[DFT (PBEsol)] wurtzite AlN with Mg and Hf substituting for 25% and 25% of all cations, respectively, and occupying entire [0001] cation columns, no external stress, supercell composition Al24Mg12Hf12N48: open-circuit longitudinal sound velocity along the c axis = 6.64 km/s